DFT results

| Formula | Symmetry | Case | Theory | Calculated lowest direct bandgap [eV] | expt. |
|---|---|---|---|---|---|
| SrPbSn2O6 | P4/mmm | on the lattice of CaPbSn2O6 | DFT (PBE) | 2.615 | - |
| CsCl-type RbBr | Pm-3m, no. 221 | - | DFT (LDA) | 4.321 | RbBr (Fm-3m): band gap = 7.7 eV (single crystal) |